Relaxed structures from a DFT study of C on Si's site near the interface of SiO2 on 4H-SiC(1-100)

They can include metastable forms and reference structures, such as a clean host or a free molecule. Learned potentials proposed many of the starting structures, and made any amorphous part.

A periodic cell (C81H4O69Si111, charge +1, net moment 1 μB), relaxed in r2SCAN:
265
Lattice="12.3112 0 0 0 10.0772 0 -0.1149 0.7693 25.09" pbc="T T T"
Si 7.624 5.152 0.178
Si 4.521 5.28 0.203
C 7.79 7.06 0.182
C 4.619 7.194 0.166
H 3.03 10.038 0.185
Si 1.483 5.296 0.344
C 1.494 7.186 0.25
Si 10.767 5.129 0.379
C 10.749 7.025 0.365
Si 6.099 2.692 1.14
Si 3.027 2.788 1.147
C 9.158 4.542 1.134
C 6.08 4.579 1.06
Si 3.061 7.772 1.147
Si 6.165 7.783 1.077
Si -0.005 2.655 1.186
Si 9.189 2.696 1.23
C 0.011 4.545 1.234
C 3.022 4.68 1.236
Si 9.22 7.783 1.224
Si 12.296 7.777 1.204
C 3.046 9.64 1.209
C 12.244 9.649 1.206
C 6.179 9.659 1.162
C 9.203 9.66 1.181
Si 4.598 0.21 2.028
C 4.558 2.105 2.011
Si 1.506 0.197 2.074
Si 7.67 0.198 2.097
Si 10.732 0.196 2.107
C 1.533 2.107 2.075
C 7.638 2.09 2.07
C 10.747 2.086 2.08
Si 6.114 5.219 2.882
Si 9.184 5.214 2.921
C 3.064 7.143 2.927
C 6.157 7.12 2.861
C 9.212 7.112 2.949
Si -0.014 5.214 3.015
Si 3.037 5.262 3.009
C 12.282 7.106 2.951
Si 4.573 2.71 3.804
Si 7.655 2.71 3.832
Si 10.746 2.705 3.842
C 4.592 4.6 3.809
C 7.648 4.599 3.805
C 10.727 4.592 3.822
Si 7.665 7.745 3.826
Si 4.606 7.763 3.793
C 1.505 9.603 3.846
C 4.602 9.646 3.806
C 7.674 9.629 3.849
Si 1.516 2.739 3.867
Si 1.519 7.7 3.852
Si 10.753 7.745 3.851
C 10.739 9.628 3.858
C 1.514 4.667 4.045
Si 3.047 0.176 4.708
Si 6.126 0.195 4.713
Si 9.207 0.19 4.741
Si 12.288 0.177 4.733
C 3.047 2.073 4.704
C 6.116 2.085 4.691
C 9.203 2.085 4.718
C 12.285 2.075 4.714
C 1.507 5.221 5.613
Si 4.544 5.238 5.571
Si 7.66 5.232 5.588
Si 10.784 5.235 5.587
C 1.513 6.919 5.611
C 4.602 7.128 5.57
C 7.671 7.125 5.594
C 10.746 7.119 5.61
C 0.128 4.662 6.399
C 2.884 4.662 6.397
Si 0.002 2.74 6.467
Si 3.007 2.737 6.454
Si 6.116 2.712 6.458
Si 9.218 2.713 6.491
C 6.094 4.599 6.46
C 9.233 4.602 6.479
Si -0.014 7.693 6.502
Si 3.044 7.692 6.48
Si 6.131 7.753 6.478
Si 9.211 7.751 6.498
C -0.013 9.598 6.491
C 3.032 9.598 6.471
C 6.128 9.642 6.481
C 9.218 9.641 6.506
C 4.564 2.099 7.312
C 7.664 2.091 7.348
Si 4.572 10.261 7.348
C 1.498 2.072 7.359
C 10.775 2.11 7.38
Si 1.507 10.253 7.377
Si 7.671 10.274 7.374
Si 10.769 10.268 7.391
Si -0.01 5.237 8.245
Si 3.012 5.234 8.245
Si 6.113 5.232 8.226
C 6.142 7.124 8.243
Si 9.215 5.236 8.257
C -0.034 7.122 8.293
C 3.056 7.121 8.274
C 9.212 7.128 8.269
Si 1.486 2.698 9.129
Si 4.582 2.712 9.072
Si 7.662 2.717 9.117
C 4.585 4.6 9.131
C 7.654 4.604 9.085
Si 4.617 7.739 9.142
C 4.592 9.624 9.117
C 7.68 9.642 9.143
Si 10.76 2.721 9.176
C 1.489 4.587 9.152
C 10.748 4.611 9.175
Si 1.512 7.75 9.161
Si 7.674 7.756 9.153
Si 10.733 7.754 9.186
C 1.501 9.634 9.159
C 10.76 9.645 9.172
C 3.051 2.051 9.916
C 6.104 2.079 9.95
C 9.2 2.088 10.011
Si 3.058 10.233 10.014
Si 6.125 10.272 9.993
Si 9.218 10.281 10.046
C -0.015 2.102 10.11
Si -0.023 10.276 10.091
Si 7.644 5.244 10.833
Si 1.481 5.24 10.92
C 1.516 7.13 10.935
C 4.661 7.12 10.925
C 7.679 7.139 10.934
Si 4.635 5.227 10.964
Si 10.728 5.264 11
C 10.711 7.156 10.991
Si 3.034 2.705 11.615
Si 6.06 2.684 11.706
C 3.032 4.593 11.743
Si 9.212 2.691 11.784
C 6.202 4.556 11.84
C 9.121 4.565 11.756
Si 3.108 7.702 11.78
Si -0.033 7.768 11.816
Si 6.171 7.806 11.831
C 3.073 9.574 11.796
C 6.135 9.682 11.759
C 9.221 9.699 11.836
Si -0.018 2.759 11.928
C -0.048 4.653 11.927
Si 9.174 7.821 11.878
C -0.021 9.63 11.887
C 4.514 2.095 12.592
C 7.602 2.122 12.626
C 1.611 2.051 12.656
C 10.73 2.091 12.717
Si 1.565 10.221 12.699
Si 4.591 10.281 12.658
Si 7.647 10.332 12.675
Si 10.759 10.295 12.8
O 8.699 4.956 13.126
O 3.284 6.931 13.232
O 12.232 7.107 13.316
Si 7.153 4.464 13.511
Si 2.99 5.34 13.455
O 6.38 7.498 13.458
O 8.97 7.567 13.509
Si 0.075 5.509 13.621
H 10.658 2.487 13.741
O 7.315 2.847 13.868
O 2.12 2.524 13.952
Si 3.765 2.778 14.132
H 4.628 9.823 14.061
O 1.56 5.248 14.19
O 1.726 9.709 14.225
O 7.605 9.723 14.189
O 4.005 4.405 14.325
Si 7.651 8.092 14.339
O 10.819 9.83 14.37
O 11.379 5.087 14.806
O 6.645 5.13 14.854
O 4.197 2.073 15.492
Si 1.758 8.99 15.673
O 2.789 7.729 15.751
O 7.643 7.81 15.931
Si 11.184 9.407 15.9
O 0.231 8.513 15.961
Si 11.34 4.681 16.375
Si 6.112 5.157 16.381
O 11.026 3.094 16.458
O 5.075 6.403 16.462
O 9.948 8.67 16.604
O 11.518 0.61 16.81
Si 3.986 7.518 16.841
O 2.279 10.092 16.756
Si 4.202 2.833 16.926
O 5.496 3.775 16.951
O 2.964 3.859 17.104
O 0.459 4.93 17.135
O 10.134 5.454 17.102
O 4.623 9.017 17.103
Si 8.499 8.345 17.241
O 7.432 5.261 17.258
Si 11.703 2.032 17.475
O 0.942 2.423 17.723
Si 3.587 10.144 17.727
Si 1.538 3.927 17.842
O 4.178 1.565 17.94
Si 8.801 5.531 18.017
O 7.768 9.633 17.962
O 3.254 7.094 18.232
O 8.668 7.14 18.35
O 11.034 2.144 18.937
O 8.89 4.366 19.164
O 3.184 9.589 19.2
O 1.806 4.339 19.383
Si 8.015 10.201 19.494
Si 3.332 8.011 19.568
O 9.589 9.788 19.621
O 7.888 1.782 19.779
O 4.811 7.771 20.169
Si 8.56 3.239 20.314
O 11.697 8.156 20.349
Si 11.281 2.161 20.537
O 2.089 7.606 20.496
O 7.017 9.313 20.477
Si 10.679 9.376 20.734
Si 1.201 4.34 20.879
O 0.198 3.081 21.03
O 9.901 2.782 21.109
O 0.385 5.737 21.081
Si 0.61 7.343 21.079
Si 6.115 8.066 21.068
O 11.539 10.717 21.052
O 6.95 6.677 21.241
O 7.775 4.163 21.44
O 9.688 8.968 21.946
O 2.427 4.15 21.962
Si 7.795 5.628 22.154
O 9.245 6.401 22.369
O 5.518 8.333 22.548
O 0.598 7.905 22.591
Si 9.377 7.874 23.047
O 2.943 8.946 23.122
Si 2.725 4.507 23.508
Si 1.411 8.792 23.648
Si 4.484 8.923 23.614
O 7.302 5.462 23.708
O 0.785 10.311 23.703
O 4.966 10.491 23.745
O 4.071 5.424 23.789
O 7.653 0.897 23.862
O 10.51 0.875 23.9
O 1.442 5.42 23.938
O 8.017 8.248 23.92
H 10.752 5.475 24.062
O 10.623 8.132 24.074
Si 6.175 1.119 24.552
Si 11.999 1.05 24.574
Si 9.079 1.212 24.596
O 2.848 3.266 24.593
O -0.078 2.668 24.791
O 5.963 2.728 24.75
O 9.085 2.832 24.816

A periodic cell (C81H4O69Si111, charge -1, net moment 1 μB), relaxed in r2SCAN:
265
Lattice="12.3112 0 0 0 10.0772 0 -0.1149 0.7693 25.09" pbc="T T T"
Si 7.627 5.165 0.202
Si 4.52 5.275 0.213
C 7.765 7.066 0.215
C 4.607 7.19 0.17
H 3.024 10.034 0.189
C 1.495 7.182 0.255
Si 10.769 5.139 0.393
Si 1.478 5.292 0.36
C 10.752 7.033 0.389
Si 6.096 2.69 1.146
C 9.158 4.539 1.135
C 6.075 4.573 1.06
Si 3.058 7.765 1.149
Si 6.169 7.77 1.068
Si 9.189 2.698 1.236
Si 12.299 2.652 1.192
Si 3.024 2.784 1.157
C 0.008 4.537 1.239
C 3.021 4.674 1.236
Si 9.219 7.755 1.21
Si 12.288 7.761 1.204
C 3.041 9.635 1.212
C 12.24 9.64 1.212
C 6.17 9.654 1.166
C 9.196 9.651 1.186
Si 4.594 0.204 2.031
C 4.553 2.099 2.013
Si 1.501 0.189 2.077
Si 7.668 0.19 2.098
Si 10.724 0.186 2.109
C 1.528 2.1 2.077
C 7.634 2.086 2.073
C 10.742 2.078 2.083
Si 6.117 5.218 2.882
Si 9.179 5.211 2.923
C 3.062 7.138 2.929
C 6.152 7.117 2.86
Si -0.01 5.21 3.022
Si 3.033 5.258 3.014
C 9.214 7.108 2.956
C 12.287 7.101 2.955
Si 4.57 2.707 3.806
Si 7.651 2.71 3.84
Si 10.74 2.702 3.843
C 4.591 4.595 3.809
C 7.645 4.595 3.803
C 10.725 4.587 3.823
Si 7.668 7.735 3.818
Si 10.752 7.736 3.845
Si 4.609 7.756 3.79
C 1.502 9.598 3.848
C 4.597 9.642 3.807
C 7.67 9.623 3.849
Si 1.512 2.736 3.872
Si 1.517 7.693 3.85
C 10.737 9.621 3.86
C 1.513 4.662 4.045
Si 3.046 0.172 4.705
Si 6.125 0.188 4.71
Si 9.204 0.186 4.737
Si 12.285 0.171 4.731
C 3.043 2.068 4.705
C 6.109 2.078 4.69
C 9.198 2.078 4.717
C 12.28 2.072 4.715
C 1.51 5.214 5.614
Si 4.542 5.235 5.575
Si 7.66 5.218 5.584
Si 10.788 5.234 5.591
C 1.515 6.914 5.613
C 4.603 7.123 5.569
C 7.672 7.116 5.593
C 10.748 7.116 5.609
C 0.126 4.659 6.399
C 2.885 4.657 6.395
Si -0.001 2.738 6.465
Si 3.005 2.734 6.453
Si 6.117 2.711 6.454
Si 9.208 2.713 6.485
C 6.093 4.595 6.458
C 9.236 4.598 6.477
Si -0.014 7.689 6.495
Si 3.047 7.687 6.475
Si 6.134 7.747 6.471
Si 9.213 7.746 6.491
C -0.015 9.595 6.491
C 3.031 9.594 6.471
C 6.127 9.636 6.48
C 9.216 9.637 6.505
C 4.561 2.097 7.312
C 7.658 2.086 7.349
Si 4.573 10.257 7.343
C 1.494 2.069 7.358
C 10.77 2.109 7.379
Si 1.506 10.249 7.37
Si 7.669 10.27 7.368
Si 10.767 10.264 7.384
Si -0.013 5.235 8.237
Si 3.019 5.231 8.235
Si 6.109 5.229 8.219
Si 9.225 5.233 8.247
C 6.146 7.12 8.241
C -0.031 7.119 8.29
C 3.06 7.118 8.271
C 9.216 7.125 8.265
Si 1.485 2.696 9.124
Si 4.581 2.711 9.071
Si 7.659 2.714 9.111
C 1.49 4.585 9.149
C 4.585 4.595 9.132
C 7.656 4.603 9.079
Si 1.516 7.748 9.15
Si 4.62 7.736 9.131
Si 7.679 7.753 9.143
C 4.593 9.621 9.115
C 7.682 9.637 9.142
Si 10.757 2.72 9.174
C 10.75 4.607 9.178
Si 10.736 7.753 9.174
C 1.502 9.631 9.157
C 10.761 9.644 9.169
C 3.046 2.047 9.912
C 6.102 2.076 9.947
C 9.195 2.086 10.008
Si 3.06 10.23 10.006
Si 6.128 10.27 9.984
Si 9.218 10.279 10.037
C -0.018 2.1 10.108
Si -0.021 10.275 10.082
Si 7.647 5.24 10.824
Si 1.483 5.237 10.91
C 1.52 7.128 10.93
C 4.664 7.114 10.921
C 7.683 7.137 10.932
Si 4.637 5.218 10.955
Si 10.729 5.257 10.994
C 10.716 7.152 10.988
Si 3.036 2.703 11.604
Si 6.059 2.683 11.696
C 3.032 4.59 11.741
Si 9.209 2.69 11.777
C 6.205 4.556 11.838
C 9.124 4.565 11.751
Si 3.113 7.699 11.769
Si -0.028 7.765 11.805
Si 6.174 7.804 11.821
C 3.077 9.57 11.795
C 6.138 9.678 11.757
C 9.224 9.697 11.833
Si -0.019 2.757 11.919
C -0.044 4.652 11.926
Si 9.179 7.819 11.867
C -0.018 9.628 11.884
C 1.609 2.05 12.645
C 4.513 2.092 12.589
C 7.6 2.121 12.614
Si 4.594 10.279 12.647
C 10.73 2.091 12.711
Si 1.569 10.224 12.683
Si 7.648 10.334 12.66
Si 10.761 10.295 12.785
O 8.702 4.953 13.129
O 3.283 6.929 13.23
O 12.238 7.108 13.313
Si 2.989 5.337 13.444
Si 7.155 4.457 13.496
O 6.384 7.501 13.457
O 8.978 7.569 13.507
Si 0.083 5.509 13.609
H 10.656 2.484 13.735
O 2.117 2.524 13.949
O 7.309 2.846 13.869
Si 3.761 2.776 14.116
H 4.635 9.826 14.055
O 1.564 5.251 14.196
O 1.725 9.722 14.222
O 7.612 9.729 14.183
O 4 4.404 14.328
Si 7.657 8.1 14.326
O 10.823 9.837 14.368
O 6.649 5.129 14.845
O 11.39 5.097 14.811
O 4.189 2.077 15.487
O 2.793 7.739 15.744
Si 1.762 8.999 15.659
O 7.65 7.821 15.925
Si 11.189 9.414 15.89
O 0.237 8.52 15.963
Si 11.347 4.687 16.372
Si 6.116 5.16 16.363
O 11.032 3.099 16.461
O 5.082 6.408 16.454
O 9.957 8.68 16.61
O 11.524 0.616 16.807
Si 3.992 7.525 16.828
O 2.284 10.095 16.752
Si 4.202 2.839 16.913
O 5.495 3.781 16.944
O 2.966 3.864 17.11
O 0.46 4.933 17.148
O 10.137 5.454 17.105
O 4.63 9.024 17.092
Si 8.503 8.353 17.235
O 7.432 5.264 17.251
Si 11.707 2.035 17.476
O 0.946 2.425 17.727
Si 3.594 10.149 17.718
O 4.183 1.571 17.932
Si 1.542 3.93 17.85
Si 8.8 5.533 18.014
O 7.775 9.638 17.966
O 3.261 7.101 18.218
O 8.669 7.143 18.342
O 11.037 2.144 18.936
O 8.884 4.366 19.158
O 3.195 9.593 19.191
O 1.817 4.335 19.39
Si 8.018 10.201 19.505
Si 3.34 8.013 19.56
O 9.592 9.792 19.628
O 7.888 1.786 19.786
O 4.822 7.771 20.149
Si 8.556 3.25 20.325
O 11.701 8.164 20.349
Si 11.281 2.162 20.54
O 2.088 7.606 20.471
O 7.012 9.315 20.477
Si 10.674 9.374 20.753
Si 1.206 4.344 20.888
O 0.199 3.085 21.021
O 9.904 2.792 21.104
O 0.388 5.742 21.066
Si 0.615 7.349 21.08
Si 6.112 8.063 21.078
O 11.537 10.721 21.052
O 6.942 6.674 21.24
O 7.779 4.177 21.442
O 2.425 4.153 21.97
O 9.682 8.966 21.951
Si 7.801 5.645 22.176
O 9.246 6.417 22.36
O 5.485 8.329 22.536
O 0.623 7.904 22.582
Si 9.381 7.883 23.083
O 2.937 8.96 23.125
Si 2.72 4.511 23.526
Si 4.474 8.919 23.631
O 7.303 5.469 23.718
Si 1.407 8.79 23.667
O 0.771 10.305 23.701
O 4.972 10.485 23.741
O 4.066 5.426 23.787
O 7.65 0.899 23.864
O 10.503 0.874 23.901
O 1.435 5.42 23.943
O 8.001 8.24 23.905
H 10.75 5.489 24.074
O 10.658 8.114 24.057
Si 11.99 1.041 24.589
Si 6.174 1.113 24.565
Si 9.074 1.205 24.613
O 2.844 3.262 24.594
O -0.081 2.659 24.794
O 5.957 2.723 24.752
O 9.081 2.827 24.821

A periodic cell (C81H4O69Si111, charge -2), relaxed in r2SCAN:
265
Lattice="12.3112 0 0 0 10.0772 0 -0.1149 0.7693 25.09" pbc="T T T"
C 4.618 7.159 0.15
Si 7.637 5.14 0.199
Si 4.546 5.239 0.151
C 7.769 7.046 0.211
C 1.498 7.142 0.24
H 3.028 9.988 0.186
Si 10.744 5.107 0.326
Si 1.49 5.243 0.295
C 10.748 7.001 0.373
C 6.089 4.551 1.045
Si 0 2.613 1.143
Si 3.026 2.745 1.106
Si 6.102 2.668 1.143
C 9.159 4.514 1.13
C 12.289 4.492 1.105
C 3.066 4.64 1.129
Si 6.168 7.746 1.063
Si 9.197 2.672 1.232
Si 3.061 7.714 1.15
Si 9.226 7.731 1.206
Si 12.29 7.713 1.202
C 3.053 9.579 1.205
C 6.174 9.63 1.164
C 9.198 9.628 1.185
C 12.236 9.59 1.196
Si 4.592 0.177 2.029
C 1.537 2.009 2
C 4.556 2.075 1.996
Si 1.505 0.129 2.061
Si 7.671 0.17 2.098
Si 10.735 0.16 2.104
C 7.641 2.066 2.07
C 10.754 2.053 2.067
Si 0.023 5.137 2.934
Si 3.01 5.184 2.932
Si 6.106 5.197 2.881
Si 9.201 5.19 2.925
C 12.287 7.049 2.945
C 3.065 7.083 2.919
C 6.153 7.099 2.858
C 9.215 7.09 2.954
C 1.523 4.524 3.667
Si 1.521 2.738 3.779
Si 4.559 2.699 3.797
Si 7.657 2.696 3.833
Si 10.766 2.691 3.835
C 4.583 4.582 3.789
C 7.651 4.584 3.803
C 10.748 4.572 3.801
Si 4.593 7.728 3.787
Si 7.669 7.722 3.814
Si 10.768 7.708 3.84
C 4.596 9.621 3.807
Si 1.52 7.584 3.894
C 1.504 9.541 3.853
C 7.673 9.612 3.851
C 10.745 9.601 3.857
Si -0.012 0.167 4.724
Si 3.037 0.167 4.699
Si 6.121 0.181 4.707
Si 9.215 0.176 4.733
C -0.007 2.062 4.697
C 3.034 2.061 4.686
C 6.112 2.074 4.687
C 9.21 2.073 4.714
Si 4.499 5.229 5.566
Si 7.662 5.228 5.589
Si 10.835 5.226 5.582
C 4.586 7.126 5.579
C 7.67 7.122 5.596
C 10.763 7.118 5.618
C 1.513 6.932 5.771
Si 0.014 2.771 6.448
Si 2.996 2.769 6.435
C 1.506 5.465 6.382
Si 6.108 2.722 6.45
Si 9.228 2.723 6.483
C 6.084 4.607 6.458
C 9.246 4.609 6.475
C 0.112 4.672 6.484
C 2.903 4.672 6.479
Si -0.017 7.734 6.541
Si 3.048 7.734 6.52
Si 6.124 7.748 6.471
Si 9.221 7.746 6.489
C -0.022 9.628 6.505
C 3.041 9.629 6.485
C 6.126 9.643 6.485
C 9.22 9.642 6.508
C 4.561 2.12 7.314
C 7.665 2.099 7.344
Si 4.575 10.288 7.347
C 1.498 2.092 7.364
C 10.778 2.13 7.384
Si 1.508 10.28 7.373
Si 7.672 10.28 7.363
Si 10.767 10.294 7.388
Si 6.099 5.237 8.23
Si 0.042 5.271 8.249
Si 2.96 5.27 8.246
C 6.142 7.133 8.249
Si 9.234 5.241 8.259
C 9.214 7.138 8.273
C 3.071 7.151 8.314
C 12.265 7.152 8.333
Si 1.486 2.719 9.133
Si 4.58 2.747 9.068
Si 7.663 2.732 9.109
C 7.656 4.618 9.086
Si 7.675 7.764 9.144
C 4.599 9.643 9.126
C 7.68 9.653 9.145
Si 10.763 2.755 9.175
C 1.489 4.585 9.211
C 4.588 4.625 9.17
C 10.747 4.636 9.217
Si 1.514 7.769 9.166
Si 4.624 7.755 9.151
Si 10.729 7.771 9.193
C 1.501 9.656 9.169
C 10.753 9.664 9.179
C 3.055 2.066 9.92
C 6.106 2.096 9.951
C 9.197 2.104 10.014
Si 3.062 10.252 10.008
Si 6.128 10.29 9.987
Si 9.216 10.3 10.038
C -0.019 2.115 10.117
Si -0.027 10.295 10.083
Si 7.65 5.252 10.832
Si 1.485 5.248 10.935
C 4.667 7.136 10.945
C 7.681 7.153 10.941
Si 4.643 5.239 10.967
Si 10.721 5.276 11.009
C 1.518 7.144 10.957
C 10.709 7.173 11.011
Si 3.035 2.725 11.607
Si 6.068 2.7 11.698
Si 9.209 2.711 11.781
C 3.04 4.61 11.768
C 9.124 4.586 11.776
Si 3.111 7.715 11.785
Si -0.031 7.782 11.82
Si 6.173 7.821 11.83
C 3.075 9.589 11.803
C 6.139 9.697 11.764
C 9.218 9.714 11.839
Si -0.017 2.777 11.924
C 6.209 4.571 11.858
C -0.05 4.67 11.948
Si 9.175 7.835 11.875
C -0.022 9.646 11.891
C 4.519 2.112 12.591
C 7.603 2.138 12.626
Si 4.593 10.299 12.649
C 1.611 2.07 12.652
C 10.73 2.107 12.718
Si 1.567 10.244 12.682
Si 7.648 10.351 12.668
Si 10.757 10.313 12.784
O 8.698 4.964 13.155
O 3.285 6.948 13.251
O 12.236 7.128 13.333
Si 7.154 4.466 13.509
Si 2.992 5.355 13.46
O 6.38 7.518 13.469
O 8.974 7.587 13.518
Si 0.082 5.527 13.616
H 10.654 2.501 13.741
O 7.311 2.855 13.886
O 2.124 2.536 13.96
Si 3.768 2.793 14.117
H 4.631 9.847 14.058
O 1.562 5.271 14.212
O 1.714 9.743 14.225
O 7.609 9.746 14.193
Si 7.653 8.116 14.332
O 4 4.42 14.351
O 10.812 9.846 14.368
O 11.383 5.113 14.815
O 6.649 5.135 14.864
O 4.206 2.087 15.485
O 2.787 7.76 15.744
Si 1.754 9.017 15.657
O 7.645 7.831 15.932
Si 11.18 9.421 15.885
O 0.232 8.534 15.968
Si 11.33 4.699 16.37
Si 6.106 5.175 16.375
O 11.01 3.112 16.462
O 5.076 6.429 16.457
O 9.957 8.679 16.61
O 11.505 0.626 16.801
Si 3.985 7.545 16.826
O 2.274 10.112 16.754
Si 4.193 2.852 16.907
O 5.479 3.802 16.966
O 2.947 3.87 17.076
O 0.441 4.942 17.148
O 10.119 5.468 17.099
O 4.622 9.045 17.093
Si 8.502 8.359 17.238
O 7.412 5.281 17.277
Si 11.691 2.044 17.469
O 0.932 2.431 17.706
Si 3.582 10.166 17.719
Si 1.531 3.935 17.83
O 4.165 1.59 17.934
Si 8.791 5.542 18.021
O 7.777 9.647 17.964
O 3.251 7.119 18.212
O 8.668 7.153 18.349
O 11.031 2.149 18.933
O 8.892 4.365 19.152
O 3.184 9.608 19.191
O 1.824 4.332 19.364
Si 8.025 10.2 19.506
Si 3.335 8.026 19.557
O 9.599 9.789 19.619
O 7.896 1.785 19.785
O 4.822 7.787 20.129
Si 8.563 3.25 20.323
O 11.7 8.157 20.346
Si 11.288 2.162 20.535
O 2.086 7.611 20.464
O 7.019 9.309 20.472
Si 10.678 9.371 20.751
Si 1.227 4.335 20.87
O 0.213 3.08 21.001
O 0.4 5.73 21.039
O 11.544 10.719 21.038
O 9.912 2.795 21.102
Si 0.616 7.338 21.075
Si 6.108 8.061 21.071
O 6.918 6.66 21.223
O 7.778 4.177 21.429
O 2.466 4.13 21.916
O 9.678 8.977 21.945
Si 7.8 5.649 22.16
O 9.237 6.439 22.297
O 5.483 8.331 22.523
O 0.621 7.88 22.576
Si 9.382 7.882 23.071
O 2.937 8.937 23.112
Si 2.777 4.49 23.477
Si 4.472 8.905 23.632
O 4.141 5.39 23.704
O 7.334 5.462 23.706
Si 1.411 8.759 23.668
O 0.765 10.268 23.681
O 4.97 10.472 23.739
O 10.49 0.832 23.89
O 7.649 0.869 23.861
O 1.491 5.414 23.857
O 8 8.211 23.897
H 10.599 5.502 23.992
O 10.659 8.11 24.041
O 2.876 3.228 24.529
Si 11.982 0.994 24.577
Si 6.175 1.091 24.568
Si 9.072 1.176 24.614
O -0.102 2.612 24.745
O 5.972 2.702 24.745
O 9.08 2.8 24.815
